DFT results

* rhombohedral LaAlO3 [R-3c], vacancy of La next to a vacancy of O, in its lowest form at each charge: HSE (remark: rough, as the host's stress is far from linear; it may have changed its form; not checked against measurements) formation energy at +1% strain under [100] uniaxial stress relative to the unstrained crystal, charge state -1, energetically most favourable orientation, Fermi level at the valence band maximum -23 meV